Simulation summary

1. the gas-phase dissociation Si(vinyl)Cl⁺ → SiCl + C2H3⁺: ωB97M-V//ωB97X-D3(BJ) (remark: not checked against measurements) dissociation energy at 0 K 3.57 eV
2. interstitial N at the Σ3 (112)[1-10] STGB in CsCl-structured NiAl, 1.24 solutes per nm² of boundary: r2SCAN meta-GGA min. N-Ni interatomic distance, d_min 1.89 angstrom, min. N-Al interatomic distance, d_min 1.90 angstrom, normal expansion relative to the clean grain boundary 0.04 angstrom
3. bare Mo(110) vs. methylated a-SiO2 as a SiOCH model (2.8 nm⁻² Si-CH3, 1.4 nm⁻² OH), initial uptake of bis(ethylcyclopentadienyl)ruthenium after the inhibitor aniline (100 Pa; a full layer wherever it stays), precursor partial pressure 10 Pa: transition-state theory on r2SCAN+rVV10 (no better than guessing on published processes) (remark: this method missed its lab check on sticking probabilities; first steps on ideal surfaces, not a film's selectivity; one patch of a glass that a learned potential made; the limits are for a further step that takes 1 s or no time; the slab may have a lower form; this approach missed its lab check on selectivity; uptake on SiOCH is rough) lower limit of log_10[R_uptake(Mo(110))/R_uptake(SiOCH)] at 150 °C -18.5, lower limit of log_10[R_uptake(Mo(110))/R_uptake(SiOCH)] at 250 °C -12.6, lower limit of log_10[R_uptake(Mo(110))/R_uptake(SiOCH)] at 350 °C -11.4, upper bound of log_10(r_Mo(110)/r_SiOCH), r = uptake rate, at 150 °C -1.1, upper bound of log_10(r_Mo(110)/r_SiOCH), r = uptake rate, at 250 °C -1.8, upper bound of log_10(r_Mo(110)/r_SiOCH), r = uptake rate, at 350 °C -2.4
4. OH-terminated m-HfO2(001) (7.6 bridging OH nm⁻²), surface O atom (bonded to H and 2 Hf, and to Hf of the adsorbate; 0.1 Å above the adsorbate-free surface's top heavy atom) beside the adsorbed product of the step O-H* + Hf(NMe2)4 → O-Hf(NMe2)3* + HNMe2, 0.95 nm⁻² coverage: r2SCAN ΔSCF on r2SCAN+rVV10 geometries (remark: its lab check passed, but had no case like this; the product may have lower forms) O 1s binding energy (referenced to the vacuum level of the adsorbate-free surface, calibrated to one measured line) 537.17 eV, O 1s BE shift from the substrate signal 1.87 eV, O 1s XPS shift due to initial-state effects, measured from the substrate's own peak 0.96 eV, core-hole screening contribution to the O 1s BE shift relative to the substrate signal 0.91 eV
5. the second intermediate in the aqueous cleavage of the Si-H bond of SiH2(GeH3)-H (a cluster model of SiGe) by OH⁻, 3 further explicit waters, etchant at 1 mol/L, associative path; at this point: with the bond broken and a new group on the center: ωB97M-V/SMD//B3LYP-D4 intrinsic atomic orbital partial charge on the central silicon atom 0.89 e, intrinsic atomic orbital (IAO) charge of the departing hydrogen -0.51 e, Wiberg index of the Si–O bond just formed 0.78
6. dissociative attachment process e + MgCl(OH) → Cl⁻ + Mg(OH) in the gas phase: ωB97M-V//ωB97X-D3(BJ) (remark: not checked against measurements) 0 K thermochemical limit for the reaction 1.29 eV
7. Si44N62H26 supercell representing amorphous SiN:H with 20 at% H, one NO molecule, lowest-energy site in one cell, centered 1.69 Å from the nearest atom of the pristine glass, shortest N–N contact 2.11 Å: r2SCAN+rVV10 (remark: not checked against measurements; the glass is a bond-switching model; the search can miss sites where the gas takes an electron or reacts) binding energy of the dissolved species in the host (free gas as zero, negative if bound) 0.08 eV, zero-point energy (ZPE) contribution to the energy of solution 0.05 eV
8. w-Al0.83Sc0.17N:La with La at 16.7% of cation sites, zero stress, one Al32Sc8La8N48 special quasirandom structure (SQS): HSE06 on r2SCAN+rVV10 geometries (remark: this method missed its lab check) theoretical band gap Eg (counting any defect levels) 3.3 eV
9. As in place of one Ti atom in the top plane of the Si/Ti-terminated C54-TiSi2(131) surface, axes chosen so that a < b < c: rev-vdW-DF2 (remark: metastable, as the impurity lies lower away from the site) height of As relative to the top atomic plane of the clean surface -0.16 angstrom, displacement Δr of As from its nominal lattice site 0.40 angstrom, shortest d(As–Si) 2.48 angstrom, shortest d(As–Ti) 2.86 angstrom, Bader charge on As -0.46 e, maximal displacement magnitude among host atoms 0.41 angstrom
10. free-standing Hf0.5Zr0.5O2 slab (parent phase: antipolar orthorhombic Pbca, orientation: (201), cation layers: 7), clean slab, Hf and Zr on alternating planes, indexed to a 10.0 × 5.2 × 5.1 Å bulk cell: r2SCAN+rVV10 (remark: not checked against measurements; the k-mesh can miss a band edge) IE (higher-E_vac face) 6.10 eV, IP (surface with the lower vacuum level) 6.06 eV, electron affinity referenced to the higher of the slab's two vacuum levels 1.95 eV, electron affinity χ at the face with the lower vacuum level 1.91 eV, theoretical band gap Eg (counting any surface states) 4.2 eV
11. gaseous HNCO, name: isocyanic acid: binary-encounter-Bethe (BEB) theory on Hartree-Fock orbitals with an ωB97M-V threshold (remark: not checked against measurements) total electron ionization cross section at 100 eV 4.53 Å², total electron ionization cross section at 200 eV 3.89 Å², total electron ionization cross section at 500 eV 2.43 Å², total electron ionization cross section at 1000 eV 1.51 Å²
12. intermediate in the aqueous cleavage of the Si-O bond of Si(OSiH3)2F-OSiH3 (a cluster model of SiO2) by HF2⁻ with NH4⁺, 3 further explicit waters, etchant at 1 mol/L, its parts already together, associative path; at this point: adduct: B3LYP-D4/C-PCM length of the Si–O bond to the leaving group 1.656 angstrom
13. wurtzite GaN [P63mc], Mo on Ga's site, charge +3, atom: N with 1 Mo at 1.87 Å and 3 Ga at 2.08 Å, 1.9 Å from the defect: HSE06 ΔSCF on r2SCAN geometries (remark: such values missed their lab check; less sure, as charge may have moved towards the hole) change in nitrogen 1s binding energy from its perfect-crystal value 2.15 eV
14. interfacial Ru in the Cu(111)/Ti-TiN(111) coincidence interface (Ti-terminated TiN), 1 solute per 0.66 nm², 4:3 surface unit cell match, twist angle 30°, TiN strain -2.4% and -2.4%: RPBE (remark: the same calculation in r2SCAN missed its lab check; an idealized interface, with no sites tried inside the TiN; the conductor would break within itself first) Rice-Wang embrittlement energy per solute atom, signed negative for embrittlers and positive for cohesion enhancers, solute ending up on the Cu fracture surface 1.03 eV
15. gas-phase reaction Al(CH3)3 + SiF(OH)(OSiH3)2 → Al(OSiF(OSiH3)2)(CH3)2 + CH4, second reactant: a molecular model of a silanol beside a fluoride; surface modeled: silica: r2SCAN-D4//ωB97X-D3(BJ) (remark: not checked against measurements; the new group bends back onto the metal, which a surface may not allow) reaction enthalpy ΔHr (298 K) -185.8 kJ/mol
16. β-silicon nitride [P6_3/m, #176], Ir-on-Si substitution, total magnetization (μB): 1 for q = 0, 2 for q = -1: r2SCAN + one-dimensional multiphonon theory with HSE06 coupling (remark: the spin is unsure; from an extrapolated curve; other routes probably dominate; such values missed their lab check badly, and real capture can be far faster) σp (direct multiphonon, 300 K, q = -1) 1.4e-20 cm²
17. reaction RhCp(CO)2* → RhCp(CO)* + CO* on Rh(111) precovered with 5.1 O per nm², cell cross-section 1.57 nm^2: harmonic transition-state theory on rev-vdW-DF2 (remark: this method missed its lab check on clean surfaces' barriers; the saddle has no imaginary mode on a rigid slab; may be too fast, as any rise to the separated fragments isn't counted) log10 of the forward rate coefficient in s⁻¹ at 200 °C 11.9, log10 of the forward rate coefficient in s⁻¹ at 300 °C 12.0, log10 of the forward rate coefficient in s⁻¹ at 400 °C 12.1, log10 of the probability of reaction per impinging gas molecule at 300 °C, provided the layer does not block it 0.0
18. gas-phase reaction AlMe3(OH2) → AlMe3 + H2O: r2SCAN-D4//PBE0-D3(BJ) (remark: this method missed its lab check) bond-breaking enthalpy at 298 K 68.5 kJ/mol
19. antipolar orthorhombic (Pbca) ZrO2 with Gd on 6.25% of the cation sites and compensating vacancies on 1.56% of the O sites, clamped to the polar phase's (001) plane at -3% biaxial strain, in its own lowest orientation, one quasi-random Zr30Gd2O63 cell: HSE06 on r2SCAN+rVV10 geometries (remark: not checked against measurements; 4f levels left out) theoretical band gap Eg (counting any defect levels) 4.9 eV
20. free pair of neutral zinc and barium atoms, collision: head-on, energy: CM frame, electronic state: lowest found: scalar-relativistic CCSD(T) (remark: not checked against measurements) apsis of the collision at 1000 eV 0.652 angstrom, apsis of the collision at 3000 eV 0.4634 angstrom
21. InGaZnO4 (amorphous, quench rate = 3 K/ps), O atom (neighbours Ga at 1.86 Å (which has 3 O), In at 2.12 Å (6 O), In at 2.16 Å (6 O), In at 2.37 Å (6 O); 2.91 Å from the defect) at an O vacancy (charge +1; the missing O was bonded to 1 In, 1 Ga and 2 Zn; nearest metals Ga at 1.9 Å, Zn at 2.0 Å, Zn at 2.3 Å, In at 2.5 Å and Zn at 3.0 Å): LAK on r2SCAN geometries (remark: a learned potential made the glass; this form is never the stable one in HSE06) l = 0 component of the spin population in the atom's PAW augmentation sphere 0.005 electrons, p-orbital spin population in the atom's PAW sphere 0.054 electrons
22. bare rutile TiO2(110), ordered monolayer of the thiol C4H10S (R-SH → RS* + H*, R = butyl, H* on a surface anion), Γ = 2.61 molecules nm⁻², 1/cell: r2SCAN+rVV10 on rev-vdW-DF2 geometries (remark: this kind of calculation missed its lab check; sensitive to the slab's thickness; such changes were mostly too negative) surface-dipole contribution to the work function change on coating (vacuum-level step, no band bending) -0.67 eV
23. bare silicon (001) wafer surface, 2×1 reconstructed, reaction AsH3(g) → AsH2* + H* (dissociative adsorption; AsH2 goes to the Si atom and H to the Sb atom) at the two atoms of one dimer (bare Si and bare Sb), periodic surface cell, 2.36 nm²: rev-vdW-DF2//r2SCAN+rVV10 (remark: not checked against measurements) reaction energy relative to the separated reactants -0.67 eV, reaction energy ΔE, separated reactants → product, at the most favorable site found -0.86 eV
24. bare Si(100), with buckled dimers (p(2×2)), surface Si atom (bonded to H and 3 Si; 0.5 Å below the adsorbate-free surface's top heavy atom) beside reacted B2H6 (rearranged), coverage 0.85 per nm²: PBEsol ΔSCF on r2SCAN+rVV10 geometries (remark: its lab check passed, but had no case like this; other products may be lower) Si 2p3/2 binding energy (referenced to the vacuum level of the adsorbate-free surface, calibrated to one measured line) 104.92 eV, Si 2p3/2 BE shift from the substrate signal 0.58 eV